Simulation summary

| compound | space group | case | functional | EA [eV] |
|---|---|---|---|---|
| GaO | Immm, #71 | (010) face, film 7.9 angstroms in thickness | HISS | 2.35 |
| CdHgZnSe3 | Cm | (010) surface, 4.2 Å film | DFT-LDA | 3.83 |
| GaNbO4 | P2/c, #13 | (010) face, film 16.7 angstroms in thickness | r²SCAN+D3(BJ)-ATM | 4.38 |
| CaCdI4 | C2/m, #12 | 2D slab, layer number N = 1 | rVV10 | 4.37 |
| GeAsSe | C2/m, #12 | 2D slab, 2L | HSE06+D3 | 3.94 |
| RbZnP | P-6m2, #187 | (11-20) face, film 8.1 angstroms in thickness | HISS+SOC | 1.73 |
| BaHAt | P4/nmm | (100) surface, 14.2 Å film | HSE | 1.44 |
| Nb4GeSe8 | F-43m, #216 | (001) face, film 10.4 angstroms in thickness | r²SCAN | 4.58 |
| Ag2SnTiS4 | Pmn2_1, #31 | (010) face, film 13.1 angstroms in thickness | r²SCAN | 4.39 |
| In2Al3P3As2 | Imm2, #44 | (010) face, film 8.1 angstroms in thickness | r²SCAN+D3(BJ)-ATM | 4.13 |
| HfZrTi2S8 | - | 2D slab | GGA-PBEsol | 5.70 |
| TlPbBr3 | Cmcm, #63 | (100) face, film 8.7 angstroms in thickness | HISS+SOC | 3.50 |